DFT results

compound	space group	functional	electron mass (in the ab plane) [m_e]
Ba4YCuW2O12	P4/mmm	DFT (r2SCAN)	0.48